{"compound": "SrNi4Si", "space_group": "P21/m", "method": "r²SCAN", "average volume per atom [Å^3/atom]": 15.6}
{"compound": "Co2GeO5", "space_group": "Pnnm", "method": "r2SCAN+U", "average volume per atom [Å^3/atom]": 11.6}